Calculated properties

DD-PBE0 on HSE06 geometries run on monoclinic ZrO2 (P21/c), Ni on Zr's site, charge 0, spin 1, about C1 symmetry, nucleus: O with 3 Zr at 2.05 to 2.20 Å, 4.08 Å from the atom with the most spin (remark: a lower, rearranged state exists; the sign means little, as η is near 1) finished: quadrupole coupling eQVzz/h of ¹⁷O = 1.09 MHz
r2SCAN+rVV10 run on parallel bilayer of GaSe-type AlTe in AbbA BccB stacking, site letters run upward through the stack, cations lowercase and anions uppercase (remark: not checked against measurements) finished: valence band maximum relative to the vacuum above (at 0.12 of the way from Γ to K) = -5.253 eV, share of the valence band maximum on layer 1 from the bottom = 49 %, share of the valence band maximum on layer 2 from the bottom = 51 %, conduction band minimum relative to the vacuum above (at M) = -3.601 eV, share of the conduction band minimum on layer 1 from the bottom = 52 %, share of the conduction band minimum on layer 2 from the bottom = 48 %
r2SCAN+rVV10 run on single Zr atom on Se-deficient freestanding monolayer 1T-HfSe2, one Se atom removed from the top surface, landing site for approach from below finished: Bader charge of Zr = 1.06 e, Hirshfeld moment of Zr = 0.00 μB, net spin moment = 0.0 μB, shortest Zr-Se distance = 2.53 Å, shortest Zr-Hf distance = 3.11 Å
binary-encounter-Bethe (BEB) theory on G0W0 levels//ωB97X-D3(BJ) run on gaseous SnH(NH2)3, name: triamidohydridotin (remark: not checked against measurements) finished: total electron-impact ionization cross section at 10 eV = 0.117 Å², total electron-impact ionization cross section at 12 eV = 0.800 Å², total electron-impact ionization cross section at 15 eV = 2.35 Å², total electron-impact ionization cross section at 20 eV = 5.21 Å², total electron-impact ionization cross section at 30 eV = 9.18 Å², total electron-impact ionization cross section at 50 eV = 12.3 Å²